Simulation summary

DD-PBE0 on HSE06 geometries predicts that a silicon–vacancy defect pair (Si_Al–Va_O) in theta-alumina [C2/m, no. 12] (charge state 0, S = 1/2, at the Al site coordinated by 4 O (mean bond length 1.77 Å) and the O site coordinated by 3 Al (mean bond length 1.79 Å), approximately C1 symmetry) has a summed spin population Σρ(Al) of 0.54 electrons, a summed spin population Σρ(O) of 0.30 electrons and a summed spin population Σρ(Si) of 0.15 electrons.